Simulation summary

LAK on r²SCAN geometries predicts that an O atom (bonded to 2 In and 1 Ga; 2.29 Å from the defect) at interstitial H (charge -1; as H on metal; nearest metals In at 1.8 Å, In at 2.0 Å, Ga at 2.8 Å, Ga at 2.8 Å and In at 3.2 Å) in indium gallium oxide (amorphous, 1 In per 5 Ga) (remark: such values missed their lab check; a learned potential made the glass; usually not the lowest form at this charge; includes a lasting rearrangement of the glass) has a quadrupole coupling C_Q of ¹⁷O of 5.74 MHz.
LAK on r²SCAN geometries predicts that an O atom (bonded to 2 In and 2 Zn; 3.04 Å from the defect) at an O vacancy holding one H (charge -1; as H on metal; the missing O was bonded to 1 In, 1 Ga and 1 Zn; nearest metals Ga at 1.5 Å, Zn at 1.9 Å, In at 2.0 Å, Zn at 3.4 Å and Zn at 3.7 Å) in amorphous InGaZnO_x (In/Ga/Zn molar ratio 2/1/2) (remark: such values missed their lab check; a learned potential made the glass; it may ionize in a larger cell; metals trap two of the electrons, and in HSE06 such forms are almost never as stable as charge +1; the sign means little, as η is near 1) has a quadrupole coupling C_Q of ¹⁷O of 1.98 MHz.
HSE06 on r²SCAN geometries gives an O atom (bonded to 2 Ga and 2 Zn; to 2 Ga and 1 Zn without the defect; 3.83 Å from the defect) at an O vacancy with one H 2.2 Å away (charge -1; as H on metal; the missing O was bonded to 2 Ga and 1 Zn; the metals nearest to the vacant site are Ga at 1.6 Å, Zn at 1.7 Å, Ga at 2.7 Å, Zn at 3.1 Å and Zn at 3.2 Å) in amorphous InGaZnO_x (In/Ga/Zn molar ratio 1/1/2) (remark: such values missed their lab check; a learned potential made the glass; metals trap two of the electrons, and in HSE06 such forms are almost never as stable as charge +1; includes a lasting rearrangement of the glass) a quadrupole coupling C_Q of ¹⁷O of -2.89 MHz.
LAK on r²SCAN geometries gives an O atom (bonded to 3 In at 2.06 to 2.17 Å) in indium zinc oxide (amorphous, 5 In per 1 Zn) (sample 5, generated by quenching, no defect introduced) (remark: such values missed their lab check; a learned potential made the glass) a quadrupole coupling C_Q of ¹⁷O of 5.01 MHz.
HSE06 on r²SCAN geometries gives an O atom (bonded to 2 Ga and 1 Zn; 2.98 Å from the defect) at an O vacancy with one H 4.0 Å away (charge -1; as H on metal; the missing O was bonded to 1 Ga and 2 Zn; the metals nearest to the vacant site are Zn at 1.4 Å, Zn at 1.7 Å, Ga at 2.1 Å, Ga at 3.1 Å and Zn at 3.2 Å) in gallium zinc oxide (amorphous, 1 Ga per 2 Zn) (remark: such values missed their lab check; a learned potential made the glass; metals trap two of the electrons, and in HSE06 such forms are almost never as stable as charge +1) a quadrupole coupling C_Q of ¹⁷O of 5.10 MHz.
r²SCAN with semicore states predicts that an O atom (bonded to 1 In and 2 Zn at 1.94 to 2.12 Å) in amorphous InGaZnO_x (In/Ga/Zn molar ratio 5/1/6) (sample 7, generated by quenching, no defect introduced) (remark: such values missed their lab check; a learned potential made the glass; the sign means little, as η is near 1) has a quadrupole coupling C_Q of ¹⁷O of 3.67 MHz.
HSE06 on r²SCAN geometries predicts that an O atom (bonded to 1 In, 2 Ga and 1 Zn; 3.05 Å from the defect) at an O vacancy holding one H (charge +1; as H on metal; the missing O was bonded to 1 In and 3 Ga; nearest metals Ga at 1.9 Å, Ga at 2.1 Å, Ga at 2.5 Å, In at 2.5 Å and Ga at 3.2 Å) in amorphous InGaZnO_x (In/Ga/Zn molar ratio 1/4/1) (remark: such values missed their lab check; a learned potential made the glass) has a quadrupole coupling C_Q of ¹⁷O of 2.82 MHz.
r²SCAN predicts that an O atom (bonded to 2 In and 1 Ga; 3.47 Å from the defect) at an O vacancy (charge 0; the missing O was bonded to 2 Ga; nearest metals Ga at 1.6 Å, Ga at 1.7 Å, Ga at 2.6 Å, In at 3.3 Å and In at 3.5 Å) in indium gallium oxide (amorphous, 1 In per 2 Ga) (remark: such values missed their lab check; a learned potential made the glass) has a quadrupole coupling C_Q of ¹⁷O of 5.79 MHz and a field-gradient asymmetry η of 0.41.